Computed values

gaseous Si(OMe)3(O2CH)⁻ (doublet, anion of: (formato)trimethoxysilane) was studied in ωB97X-D3(BJ) (remark: the ion is at best metastable), where its highest Hirshfeld spin population on one methoxo ligand equals 0.01 and its Hirshfeld spin population on the formato ligand equals 0.94.